Simulation summary

Calculations on Y2Ni2In (space group Cmmm) with DFT-r2SCAN yield an elastic stiffness C11 of 118 GPa, an elastic stiffness C12 of 67.7 GPa, an elastic stiffness C13 of 73.8 GPa, an elastic stiffness C22 of 136 GPa, an elastic stiffness C23 of 54.2 GPa and an elastic stiffness C33 of 113 GPa.
With DFT-r2SCAN, we obtain for MgGaAlS4 (space group I-4) an elastic stiffness C11 of 64.7 GPa, an elastic stiffness C12 of 28.9 GPa, an elastic stiffness C13 of 38.1 GPa, an elastic stiffness C33 of 62.0 GPa, an elastic stiffness C44 of 37.7 GPa and an elastic stiffness C66 of 31.1 GPa.
With r²SCAN+U, we obtain for Fe2GeO4 (space group I4_1/a) an elastic stiffness C16 of -4.9 GPa.
Calculations on Sc4C2SbTe (space group P-6m2) with DFT-r2SCAN yield an elastic stiffness C11 of 186 GPa, an elastic stiffness C12 of 60.8 GPa, an elastic stiffness C13 of 68.1 GPa, an elastic stiffness C33 of 192 GPa and an elastic stiffness C44 of 64.7 GPa.
With r²SCAN+U, we obtain for NiTiO3 (space group P1) an elastic stiffness C11 of 300 GPa, an elastic stiffness C12 of 137 GPa, an elastic stiffness C13 of 130 GPa, an elastic stiffness C22 of 330 GPa, an elastic stiffness C23 of 153 GPa and an elastic stiffness C33 of 340 GPa.
With DFT-r2SCAN, we obtain for calcite (CaCO3) an elastic stiffness C11 of 160 GPa, an elastic stiffness C12 of 66.0 GPa, an elastic stiffness C13 of 60.7 GPa, an elastic stiffness C33 of 89.5 GPa, an elastic stiffness C44 of 35.9 GPa and an elastic stiffness C14 of 21.4 GPa. Experiment gives it a C11 of 144 GPa (calcite), a C12 of 53.9 GPa (calcite), a C13 of 51.1 GPa (calcite), a C33 of 83.1 GPa (calcite, single crystal, 298 K) and a C44 of 33.5 GPa (calcite).
With DFT-r2SCAN, we obtain for Ag5(PO4)F2 (space group Amm2) (remark: elastically unstable) an elastic stiffness C11 of 135 GPa, an elastic stiffness C12 of 61.8 GPa, an elastic stiffness C13 of 74.4 GPa, an elastic stiffness C22 of 76.8 GPa, an elastic stiffness C23 of 58.8 GPa and an elastic stiffness C33 of 98.2 GPa.
Calculations on TiTa2VC4 (space group P2/m) with DFT-r2SCAN yield an elastic stiffness C11 of 581 GPa, an elastic stiffness C12 of 132 GPa, an elastic stiffness C13 of 150 GPa, an elastic stiffness C22 of 560 GPa, an elastic stiffness C23 of 145 GPa and an elastic stiffness C33 of 573 GPa.